First-principles data

- hexagonal Ba2 Cu1 Li1 Sb2 (space group P-6m2): LDA (remark: doubtful: it includes the strain energy of another functional's geometry) enthalpy of formation -0.81 eV/atom
- LaHfN2 (space group R-3m): PET-OMAD-S (machine-learned potential) frequency of the lowest Γ-point optical mode (negative values denote imaginary frequencies) 80.03 1/cm
- monoclinic indium tribromide (InBr3) (space group C2/m): rVV10 enthalpy of formation -1.09 eV/atom [experimental value: formation enthalpy = -406.3 kJ/mol (298 K)]
- rhombohedral In2 La2 N7 Sc3 (space group R3m): MACE-MPA-0 (machine-learned potential) elastic tensor component C44 81.15 GPa, VRH Poisson's ratio 0.273, isotropic aggregate VP 6.534 km s⁻¹, polycrystalline transverse sound velocity 3.650 km s⁻¹, Debye temperature from elastic wave velocities 505.6 K
- orthorhombic La1 Pd4 Zn1 (space group Cmmm), (100) plane strained biaxially by -1.5%: r2SCAN atomic volume 17.8 Å³ per atom
- Ga4SbAsBi2 (space group I-4): HSE06 enthalpy of formation -0.18 eV/atom
- rhombohedral Hg4 Se2 Te5 Zn3 (space group R3m): HSE06 enthalpy of formation -0.43 eV/atom
- monoclinic Ag1 F5 K2 Rb2 (space group C2/m): r2SCAN enthalpy of formation -2.53 eV/atom
- rhombohedral Ag1 Ba1 Pd1 Zn1 (space group R3m): PBEsol theoretical bandgap 0.00 eV
- monoclinic Ag2 Al2 Se3 Te1 (space group C2), (001) plane strained biaxially by -3%, remaining dimensions unchanged: PBEsol theoretical minimum direct energy gap 1.270 eV
- tetragonal H4 Pd1 Sr2 (space group I4/mmm), lattice fixed to that of Ba2PdH4: HSE06 theoretical bandgap 1.22 eV
- Ga2Al3Sb5 (space group Cm): PBEsol ⟨dNN⟩ (Sb site, 4-fold coordination) 2.659 angstrom